Calculated properties

Compound; Symmetry; Case; Theory; Remark; Result; experiment
β-MoSi2; P6222; (11-20) surface, 8.4 Å film; r²SCAN; -; surface energy 2.2 J/m²; -
rhombohedral MgCdSn₂O₆; R3, No. 146; neutral magnesium vacancy defect, 40 atoms/cell; GGA-PBEsol; -; "average outward breathing displacement of the defect's nearest neighbours 0.121 Å; max. displacement of host atoms 0.152 Å"; -
Pt2GeSi; Pmn21; (100) surface, 7.3 Å film; optB88-vdW; -; density of electronic states g(E) within roughly 0.2 eV on either side of the Fermi level 0.435 states/eV per atom; -
orthorhombic Cs₄AgAu₃O₄; Fmm2, No. 42; cobalt-for-gold substitution (site 1 of 2), 1 of 9 replaced; r2SCAN+rVV10; -; "total spin moment per cell 2 Bohr magnetons; largest local magnetic moment (spin contribution) 1.724 Bohr magnetons"; -
Ni2GeSi; Pmn21; -; GGA-PBE; -; formation energy per atom -0.4 eV/atom; -
orthorhombic ordered W₀.₅Mo₀.₅O₃; Amm2, No. 38; vanadium-for-molybdenum substitution, 1 of 4 replaced; WC; doubtful; "total spin moment per cell 0.329 Bohr magnetons; largest local magnetic moment (spin contribution) 0.036 Bohr magnetons"; -
monoclinic ZrSnS₄; P2/m, No. 10; 2D form, 2-layer slab; PBE+D3(BJ); -; computed band gap 0.2 eV; -
rhombohedral CuZn; R3̄m, No. 166; (112̄0)-oriented surface, 7.8 Å thick layer; GGA-PBE; -; electron work function 4.0 eV; -
hexagonal TiSiC₂; P6₃mc, No. 186; (101̄0)-oriented surface, 13.8 Å thick layer; AM05; -; electron affinity (EA) 3.1 eV; -
cubic FeRu; Fd3̄m, No. 227; (001)-oriented surface, 3.7 Å thick layer; optB88-vdW; not the ground state; magnetic moment per atom 1.4 μ_B/atom; -
GeSiO4; Cmmm; -; AM05; -; computed band gap 3.0 eV; -
rhombohedral Pb₄S₂SeTe; R3m, No. 160; neutral selenium-on-tellurium antisite, 32 atoms/cell; GGA-PBE; -; "average outward breathing displacement of the defect's nearest neighbours -0.088 Å; max. displacement of host atoms 0.124 Å"; -
YInGa2Al4O12; R3; -; SevenNet-0 (machine-learned potential); -; compression modulus 191 GPa; -
orthorhombic RuCoCuAl₃; Amm2, No. 38; (010)-oriented surface, 6.2 Å thick layer; GGA-PBE; -; "mean NN distance 2.506 Å; distance between the top and bottom atomic planes of the slab 4.600 Å; minimum interatomic distance 2.430 Å"; -
Sc3AlGa4S12; R3; -; GGA-PBE; -; formation energy per atom -1.0 eV/atom; -
rhombohedral diindium trioxide; -; (0001)-oriented surface, 4.9 Å thick layer; HSE06@PBE; -; IP 6.7 eV; In2O3 (Ia-3): ionisation energy = 8.15 eV
Hf6Zr8ON13; P-1; -; r²SCAN; -; "cell length a 6.431 Å; unit-cell parameter b 7.210 Å; c-axis length 8.553 Å"; -
tetragonal ordered Hf₀.₂₅Zr₀.₇₅O₂; I4̄2m, No. 121; -; PBE0; -; computed band gap 6.6 eV; -
L12 Ag₃In; -; (111)-oriented surface, 9.8 Å thick layer; GGA-PBE; -; electron work function 4.3 eV; -
monoclinic PbSnO₂; P2₁/m, No. 11; 2D form, thickness 1 layer; HSE06@PBE; -; computed E_g^dir 3.542 eV; -
tetragonal HfZrGe₂O₈; I4̄, No. 82; -; GGA-PBEsol; -; energy of mixing ΔE_mix (reference states: HfGeO₄ and ZrGeO₄, both in space group I41/a) 0.358 meV atom⁻¹; -
monoclinic Cd₅S₂SeTe₂; Cm, No. 8; arsenic-for-tellurium substitution (site 2 of 2), 1 of 6 replaced; r²SCAN; -; "cell length a 7.503 Å; unit-cell parameter b 4.344 Å; c-axis length 18.16 Å; ⟨d_NN⟩ (dopant site, 4-fold coordination) 2.577 Å; relative change in mean atomic volume -1.719 %"; -
orthorhombic calcium magnesium silicide (CaMgSi); Pnma, No. 62; (001)-oriented surface, 12.4 Å thick layer; GGA-PBEsol; -; electron affinity (EA) 2.5 eV; -
rhombohedral KRbSn₂O₃; R3̄m, No. 166; neutral potassium vacancy defect, 28-atom simulation cell, with respect to the elemental phases; GGA-PBE; -; energy of formation 2.3 eV; -